When RbTlO2 (R-3m) is calculated with r2SCAN, the density ρ is 7.95 g/cm3, the energy above the convex hull of competing phases is -65 meV atom⁻¹ and the cohesive energy per atom is 3.25 eV/atom.
We ran r2SCAN on Co<sub>2</sub>Rb<sub>5</sub>S<sub>5</sub> (P2<sub>1</sub>/m, No. 11) and found that its atomic volume is 32.0 Å3/atom.